Computed values

[DFT-r2SCAN] CuCd2InSe4 (space group I-42m): V/N = 26.6 Å^3/atom